When KLi3TiO4 in P-1 is calculated with r2SCAN meta-GGA, the volume is 11.7 Å³ per atom.
We ran r2SCAN+rVV10 on C11H14N2O5 in P2_1 and found that its volume is 8.8 Å³ per atom.
When CsAlAs2O7 in P-1 is calculated with r2SCAN meta-GGA, the volume is 14.7 Å³ per atom.
When MnVS4 in P2/m is calculated with r2SCAN+rVV10, the volume is 18.0 Å³ per atom.
When Sc3RuAl3Ge2 in P-62m is calculated with r2SCAN meta-GGA, the volume is 17.4 Å³ per atom.
When K2AgBaBr5 in Cmc2_1 is calculated with r2SCAN+rVV10, the volume is 33.4 Å³ per atom.
When Ti2NbN3 in Immm is calculated with r2SCAN meta-GGA, the volume is 9.9 Å³ per atom.
When Ni6SbSe2 in I4mm is calculated with r2SCAN meta-GGA, the volume is 13.9 Å³ per atom.